DFT results

Pd2Cu5Ga in Pbam by r2SCAN meta-GGA → calculated density 9.84 g/cm3, energy relative to competing phases 23 meV atom⁻¹, cohesive energy (E_coh) 4.04 eV per atom, DOS(EF) 0.21 per eV per atom
tetragonal AlGeRe in I4mm, no. 107 by r2SCAN meta-GGA → calculated density 11.12 g/cm3, energy relative to competing phases -23 meV atom⁻¹, cohesive energy (E_coh) 5.27 eV per atom
B1 yttrium monoantimonide by r2SCAN meta-GGA → calculated density 5.84 g/cm3, energy relative to competing phases -309 meV atom⁻¹, cohesive energy (E_coh) 4.73 eV per atom, DOS(EF) 0.11 per eV per atom [experiment: density = 5.97 g/cm³ (cubic), cohesive energy = 911 kJ/mol (heats of formation)]
tetragonal AsBeLi in P4/nmm, no. 129 by r2SCAN+rVV10 → calculated density 3.52 g/cm3, energy relative to competing phases -113 meV atom⁻¹, cohesive energy (E_coh) 3.43 eV per atom [experiment: density = 3.41 g/cm³ (ZrSiS type, single crystal)]
orthorhombic ordered Mg0.5Cd0.5Se in Pna21, no. 33 by r2SCAN+rVV10 → calculated density 4.50 g/cm3, energy relative to competing phases 11 meV atom⁻¹, cohesive energy (E_coh) 3.23 eV per atom
hexagonal PZr2 in P-62m, no. 189 by r2SCAN meta-GGA → calculated density 6.34 g/cm3, energy relative to competing phases 52 meV atom⁻¹, cohesive energy (E_coh) 6.07 eV per atom, DOS(EF) 0.61 per eV per atom
rhombohedral GaNi3Ti4 in R-3m, no. 166 by r2SCAN meta-GGA → calculated density 6.49 g/cm3, energy relative to competing phases 71 meV atom⁻¹, cohesive energy (E_coh) 4.81 eV per atom, DOS(EF) 1.08 per eV per atom
hexagonal Hg3Li in P63/mmc, no. 194 by r2SCAN meta-GGA → calculated density 11.77 g/cm3, cohesive energy (E_coh) 0.94 eV per atom, DOS(EF) 0.27 per eV per atom
monoclinic Cu2GaS3 in Cc, no. 9 by r2SCAN meta-GGA → calculated density 4.46 g/cm3, energy relative to competing phases -4 meV atom⁻¹, cohesive energy (E_coh) 3.83 eV per atom, DOS(EF) 0.50 per eV per atom
tetragonal Co2InZr2 in P4/mbm, no. 127 by r2SCAN meta-GGA → calculated density 7.91 g/cm3, energy relative to competing phases 1 meV atom⁻¹, cohesive energy (E_coh) 4.99 eV per atom, DOS(EF) 0.74 per eV per atom
rhombohedral N2Nb2Zr in R-3m, no. 166 by r2SCAN meta-GGA → calculated density 7.78 g/cm3, energy relative to competing phases 109 meV atom⁻¹, cohesive energy (E_coh) 6.93 eV per atom, DOS(EF) 0.42 per eV per atom
double perovskite Ca2CoO6Ta by r2SCAN+U → calculated density 6.26 g/cm3, energy relative to competing phases 21 meV atom⁻¹
cubic CoTcTi2 in Fm-3m, no. 225 by r2SCAN meta-GGA → calculated density 7.54 g/cm3, energy relative to competing phases -38 meV atom⁻¹, cohesive energy (E_coh) 5.60 eV per atom, DOS(EF) 0.32 per eV per atom
orthorhombic magnesium thioaluminate in Pnma, no. 62 by r2SCAN meta-GGA → calculated density 2.55 g/cm3, energy relative to competing phases -31 meV atom⁻¹, cohesive energy (E_coh) 4.36 eV per atom
Rb2AgCrCl6 in P-3m1 by r2SCAN meta-GGA → calculated density 3.21 g/cm3, energy relative to competing phases 10 meV atom⁻¹, cohesive energy (E_coh) 3.24 eV per atom
tetragonal AgGeInS4 in I-4, no. 82 by r2SCAN+rVV10 → calculated density 4.40 g/cm3, energy relative to competing phases -5 meV atom⁻¹, cohesive energy (E_coh) 3.67 eV per atom
tetragonal NiPt2Sc4 in I4/mmm, no. 139 by DFT (PBEsol) → calculated density 8.44 g/cm3, energy relative to competing phases 92 meV atom⁻¹, DOS(EF) 0.67 per eV per atom
hexagonal LuRe2 in P63/mmc, no. 194 by r2SCAN meta-GGA → calculated density 16.90 g/cm3, energy relative to competing phases -198 meV atom⁻¹, cohesive energy (E_coh) 6.69 eV per atom, DOS(EF) 0.67 per eV per atom
monoclinic N5Pr6 in C2/m, no. 12 by r2SCAN meta-GGA → calculated density 7.08 g/cm3, energy relative to competing phases -4 meV atom⁻¹, DOS(EF) 0.29 per eV per atom
cubic ordered GaSb0.125As0.875 in F-43m, no. 216 by r2SCAN meta-GGA → calculated density 5.32 g/cm3, energy relative to competing phases 18 meV atom⁻¹, cohesive energy (E_coh) 3.24 eV per atom
hexagonal Li3Sn4Zn2 in P63/mmc, no. 194 by r2SCAN meta-GGA → calculated density 5.34 g/cm3, energy relative to competing phases -12 meV atom⁻¹, cohesive energy (E_coh) 2.58 eV per atom, DOS(EF) 0.20 per eV per atom
hexagonal molybdenum mononitride in P63/mmc, no. 194 by r2SCAN meta-GGA → calculated density 9.14 g/cm3, cohesive energy (E_coh) 5.71 eV per atom, DOS(EF) 0.34 per eV per atom [experiment: MoN (hexagonal): density = 9.2 g/cm³ (298 K)]
rhombohedral Al10MgO16 in R3m, no. 160 by r2SCAN meta-GGA → calculated density 3.64 g/cm3, energy relative to competing phases 30 meV atom⁻¹, cohesive energy (E_coh) 6.34 eV per atom
monoclinic Ca4Cu in C2/m, no. 12 by r2SCAN meta-GGA → calculated density 2.13 g/cm3, energy relative to competing phases 48 meV atom⁻¹, cohesive energy (E_coh) 2.45 eV per atom, DOS(EF) 0.81 per eV per atom